Computed values

compound, space group, method, hole effective mass (harmonic mean over directions) [m₀]
InGaAlAs3, Pmm2, PBEsol+D3(BJ), 0.090